Simulation summary

monoclinic SiP2O7 by r2SCAN → static dielectric constant 6.0
Cu2CdSiTeSe3 (Cm) by r2SCAN → static dielectric constant 11.7
Cs3BS3 (P2_1/c) by r2SCAN and r2SCAN+rVV10 → static dielectric constant 7.3
Rb4Fe2O5 (C2/c) by r2SCAN+U and HSE06 → static dielectric constant 8.9
MgHgSe2 (R3m) by r2SCAN and r2SCAN+rVV10 → static dielectric constant 12.9
YSeF (Cmcm) by r2SCAN → static dielectric constant 12.1
CuMnO3 (P-1) by PBEsol+U → static dielectric constant 15.8
PdAs2O6 (Pmna) by r2SCAN → static dielectric constant 5.8
CoMn2SiO4 (Cm) by r2SCAN+U and HSE06 → static dielectric constant 11.0
Ga2TeSe2 (I4_1md) by r2SCAN and r2SCAN+rVV10 → static dielectric constant 8.9
CrH2P3O10·2H2O (P2/c) by r2SCAN+U+rVV10 and HSE06 → static dielectric constant 5.6
Ca2Sn3O8 (P6_3mc) by r2SCAN → static dielectric constant 8.9
Ca2PN3 (Cmce) by r2SCAN → static dielectric constant 15.4
inverse spinel NiMn2O4 (Imma) by r2SCAN+U and HSE06 → static dielectric constant 12.1
Ba3P14 (P2_1/c) by r2SCAN → static dielectric constant 12.4
Na2Te2O5 (C2/c) by r2SCAN → static dielectric constant 17.9
GaTe (R-3m) by r2SCAN and r2SCAN+rVV10 → static dielectric constant 10.5 [experiment: GaTe (monoclinic, C2/m): static permittivity 9.66 (in the basal plane)]
HgCdS2 (I-42d) by r2SCAN and r2SCAN+rVV10 → static dielectric constant 14.3
CaAl12Si4O27 (P-3) by r2SCAN → static dielectric constant 11.5
Ba2LaFeO6 (Fm-3m) by r2SCAN+U and HSE06 → static dielectric constant 28.8
low-temperature Li3AsO4 by r2SCAN → static dielectric constant 5.5
GeRuS (Pmn2_1) by r2SCAN → static dielectric constant 28.4
Ba2HfS4 (I4/mmm) by r2SCAN and r2SCAN+rVV10 → static dielectric constant 28.5
La2GeO4(CO3) (P-1) by r2SCAN → static dielectric constant 14.2